- clean Si(100)-p(2×2) buckled-dimer surface after addition of 6.8 HF per nm², recoil ejection of F from the surface, kick along the outward normal to the F atom, which has 1 F-Si bond to the surface and is outermost, 1.18 nm² cell at 0 K: HSE06 on r2SCAN geometries (remark: the same calculation in r2SCAN missed its lab check on differences between elements' cohesive energies) E$_{removal}$ (neutral F to infinite separation, unrelaxed) 6.59 eV